Computed values

* W$_{3}$MoSe$_{8}$ (space group Pmm2), +2% biaxial strain in the (010) plane: PBE+D3(BJ) computed band gap 0.76 eV
* CuAsF$_{4}$ (space group R-3m): DFT (PBE) computed band gap 0.69 eV